{"formula": "gas-phase dissociative ionization e⁻ + InCl(NMe2)2 → InCl(NMe2)⁺ (as loosely held pieces) + NMe2 + 2 e⁻", "xc": "B2GP-PLYP-D3(BJ)//ωB97X-D3(BJ)", "remark": "not checked against measurements", "thermodynamic threshold energy at 0 K [eV]": 7.48}
{"formula": "gas-phase dissociative ionization e⁻ + ZrCpMe2 → ZrCpMe⁺ + CH3 + 2 e⁻", "xc": "B2GP-PLYP-D3(BJ)//ωB97X-D3(BJ)", "remark": "not checked against measurements", "thermodynamic threshold energy at 0 K [eV]": 8.72}
{"formula": "electron-induced dipolar dissociation of gaseous MoOCl into O⁻ and MoCl⁺", "xc": "ωB97M-V//ωB97X-D3(BJ)", "remark": "not checked against measurements; unsure, as CCSD(T) disagrees", "thermodynamic threshold energy at 0 K [eV]": 12.58}
{"formula": "gas-phase dissociative ionization e⁻ + HfF4(NCMe) → HfF3(NCMe)⁺ + F + 2 e⁻", "case": "NCMe: acetonitrile", "xc": "r2SCAN-D4//ωB97X-D3(BJ)", "remark": "not checked against measurements", "thermodynamic threshold energy at 0 K [eV]": 12.34}
{"formula": "dissociative electron capture by gaseous MoH2 to give MoH + H⁻", "xc": "ωB97M-V//ωB97X-D3(BJ)", "remark": "not checked against measurements", "thermodynamic threshold energy at 0 K [eV]": 1.68}
{"formula": "gas-phase ion-pair formation e⁻ + Zn(OH)(hfac) → Zn(OH)⁺ + hfac⁻ + e⁻", "case": "hfac: hexafluoroacetylacetonato", "xc": "ωB97M-V//ωB97X-D3(BJ)", "remark": "not checked against measurements", "thermodynamic threshold energy at 0 K [eV]": 8.90}
{"formula": "the gas-phase dissociative electron attachment e⁻ + CClBr → CCl⁻ + Br", "xc": "ωB97M-V//ωB97X-D3(BJ)", "remark": "not checked against measurements", "thermodynamic threshold energy at 0 K [eV]": 1.40}
{"formula": "formation of rearranged La(SiH3)2⁺ from La(SiH3)3 by electron impact in the gas phase (other products: SiH3 + 2e⁻)", "xc": "CCSD(T)//ωB97X-D3(BJ)", "remark": "not checked against measurements", "thermodynamic threshold energy at 0 K [eV]": 7.56}
{"formula": "gas-phase dissociative electron attachment e⁻ + AsH2(OEt) → AsH(OEt) + H⁻", "xc": "r2SCAN-D4//ωB97X-D3(BJ)", "remark": "not checked against measurements", "thermodynamic threshold energy at 0 K [eV]": 2.21}
{"formula": "the gas-phase dissociative ionization e⁻ + TiO(OH) → Ti(OH)⁺ + O + 2 e⁻", "xc": "r2SCAN-D4//ωB97X-D3(BJ)", "remark": "not checked against measurements; an electronic state is unsure", "thermodynamic threshold energy at 0 K [eV]": 13.48}
{"formula": "reaction PH2(CH=CH2)(g) + e⁻ → PH2(g) + C2H3⁻(g)", "xc": "PBE0-D3(BJ)//ωB97X-D3(BJ)", "remark": "not checked against measurements", "thermodynamic threshold energy at 0 K [eV]": 2.84}
{"formula": "the gas-phase dissociative ionization e⁻ + TiCl(NMe2) → TiCl + NMe2⁺ + 2 e⁻", "xc": "r2SCAN-D4//ωB97X-D3(BJ)", "remark": "not checked against measurements; a ground state's spin is unsure; the ion is taken intact, though it has a lower isomer", "thermodynamic threshold energy at 0 K [eV]": 12.11}
{"formula": "O⁺ fragment ion production via e⁻ + MoO2Cl2(OH2) → MoOCl2(OH2) + O⁺ + 2e⁻ in the gas phase", "xc": "PBE0-D3(BJ)//ωB97X-D3(BJ)", "remark": "not checked against measurements", "thermodynamic threshold energy at 0 K [eV]": 19.24}
{"formula": "the gas-phase dissociative ionization e⁻ + Si(NMe2)2(OiPr) → Si(NMe2)(OiPr) + NMe2⁺ + 2 e⁻", "xc": "PBE0-D3(BJ)//ωB97X-D3(BJ)", "remark": "not checked against measurements; a ground state's spin is unsure; the ion is taken intact, though it has a lower isomer", "thermodynamic threshold energy at 0 K [eV]": 10.60}
{"formula": "the gas-phase dissociative electron attachment e⁻ + SnCl3(OtBu) → SnCl2(OtBu)⁻ + Cl", "xc": "PBE0-D3(BJ)//ωB97X-D3(BJ)", "remark": "not checked against measurements", "thermodynamic threshold energy at 0 K [eV]": -0.10}
{"formula": "gas-phase dissociative electron attachment e⁻ + AlMe2(OPh) → AlMe(OPh) + CH3⁻", "xc": "r2SCAN-D4//ωB97X-D3(BJ)", "remark": "not checked against measurements", "thermodynamic threshold energy at 0 K [eV]": 3.40}
{"formula": "dissociative ionization channel e⁻ + InH3(OH2)(g) → InH3⁺(g, loosely bound fragments) + H2O(g) + 2 e⁻", "xc": "B2GP-PLYP-D3(BJ)//ωB97X-D3(BJ)", "remark": "not checked against measurements", "thermodynamic threshold energy at 0 K [eV]": 9.90}
{"formula": "H⁺ fragment ion production via e⁻ + GaH3 → GaH2 + H⁺ + 2e⁻ in the gas phase", "xc": "ωB97M-V//ωB97X-D3(BJ)", "remark": "not checked against measurements", "thermodynamic threshold energy at 0 K [eV]": 16.86}
{"formula": "gas-phase dissociative electron attachment e⁻ + Hf(NEt2)4 → Hf(NEt2)3⁻ + NEt2", "xc": "ωB97M-V//ωB97X-D3(BJ)", "remark": "not checked against measurements", "thermodynamic threshold energy at 0 K [eV]": 4.12}
{"formula": "electron-induced ion-pair dissociation of gaseous GaH2(OH2) into H2O⁺ and GaH2⁻", "xc": "ωB97M-V//ωB97X-D3(BJ)", "remark": "not checked against measurements", "thermodynamic threshold energy at 0 K [eV]": 11.67}
{"formula": "I⁺ fragment ion production via e⁻ + AuI2 → AuI + I⁺ + 2e⁻ in the gas phase", "xc": "B2GP-PLYP-D3(BJ)//ωB97X-D3(BJ)", "remark": "not checked against measurements", "thermodynamic threshold energy at 0 K [eV]": 12.23}
{"formula": "the gas-phase dissociative electron attachment e⁻ + Zr(SiH3)(OMe)3 → Zr(OMe)3 + SiH3⁻", "xc": "B2GP-PLYP-D3(BJ)//ωB97X-D3(BJ)", "remark": "not checked against measurements", "thermodynamic threshold energy at 0 K [eV]": 1.46}
{"formula": "gas-phase dissociative ionization e⁻ + IrCp(CO)(CNMe) → IrCp(CO) + CNMe⁺ + 2 e⁻", "case": "CNMe: methyl isocyanide", "xc": "ωB97M-V//ωB97X-D3(BJ)", "remark": "not checked against measurements; a ground state's spin is unsure", "thermodynamic threshold energy at 0 K [eV]": 14.29}
{"formula": "gas-phase dissociative ionization e⁻ + Ir(allyl)(CO)2 → Ir(CO)2 + allyl⁺ + 2 e⁻", "xc": "r2SCAN-D4//ωB97X-D3(BJ)", "remark": "not checked against measurements", "thermodynamic threshold energy at 0 K [eV]": 11.72}
{"formula": "dissociative electron attachment to gas-phase AlCl(AsH3) yielding Al(AsH3)⁻ + Cl", "xc": "r2SCAN-D4//ωB97X-D3(BJ)", "remark": "not checked against measurements", "thermodynamic threshold energy at 0 K [eV]": 4.16}
{"formula": "gas-phase ion-pair formation e⁻ + FeCp(SiH3)(CO) → FeCp(CO)⁺ + SiH3⁻ + e⁻", "xc": "ωB97M-V//ωB97X-D3(BJ)", "remark": "not checked against measurements; a ground state's spin is unsure", "thermodynamic threshold energy at 0 K [eV]": 7.52}
{"formula": "gas-phase dissociative ionization e⁻ + BMe2Cl → BMeCl⁺ + CH3 + 2 e⁻", "xc": "CCSD(T)//ωB97X-D3(BJ)", "remark": "not checked against measurements", "thermodynamic threshold energy at 0 K [eV]": 11.14}
{"formula": "dissociative electron capture by gaseous SiH2(OSiH3) to give SiH(OSiH3) + H⁻", "xc": "B2GP-PLYP-D3(BJ)//ωB97X-D3(BJ)", "remark": "not checked against measurements", "thermodynamic threshold energy at 0 K [eV]": 1.93}
{"formula": "gas-phase dissociative ionization e⁻ + InMe(SH) → In(SH)⁺ + CH3 + 2 e⁻", "xc": "ωB97M-V//ωB97X-D3(BJ)", "remark": "not checked against measurements", "thermodynamic threshold energy at 0 K [eV]": 9.38}
{"formula": "electron-induced ion-pair dissociation of gaseous BF3(NH3) into NH3⁺ and BF3⁻", "xc": "ωB97M-V//ωB97X-D3(BJ)", "remark": "not checked against measurements", "thermodynamic threshold energy at 0 K [eV]": 11.53}
{"formula": "gas-phase electron-impact dissociative ionization e + GeF2Cl2 → GeFCl2⁺ + F + 2e", "xc": "ωB97M-V//ωB97X-D3(BJ)", "remark": "not checked against measurements", "thermodynamic threshold energy at 0 K [eV]": 14.01}
{"formula": "the gas-phase dissociative ionization e⁻ + TiH(NHMe)3 → TiH(NHMe)2⁺ + NHMe + 2 e⁻", "xc": "ωB97M-V//ωB97X-D3(BJ)", "remark": "not checked against measurements", "thermodynamic threshold energy at 0 K [eV]": 10.11}